Computed values

HSE06 hybrid DFT run on Ra2CuScO4 (P4/mmm) finished: V/N = 18 Å^3/atom